DFT results

compound & case & theory & remark & result \\
\hline
gaseous NtBu⁻ & doublet, anion of: tert-butylnitrene & ωB97X-D3(BJ) & - & minimum Hirshfeld charge on a single CH$_3$ group -0.13 e; max. signed Hirshfeld charge on one CH$_3$ group -0.08 e; Hirshfeld partial atomic charge on the carbon without a bonded hydrogen neighbour -0.10 e; charge on the N atom from Hirshfeld population analysis (HPA) -0.58 e; minimum Hirshfeld spin population on a single CH$_3$ group 0.01; maximum Hirshfeld spin population on a single CH$_3$ group 0.07 \\
single K atom on freestanding 1H-TaS$_2$ monolayer with one S vacancy in the top S layer & - & r2SCAN+rVV10 on rev-vdW-DF2 geometries & not checked against measurements; noisy, as this method makes the sheet falsely magnetic & crossing barrier from the upper face to the lower face, with the landed adatom as initial state 6.84 eV; ΔE‡ for upward passage through the sheet, relative to the landing site on the lower face 6.91 eV \\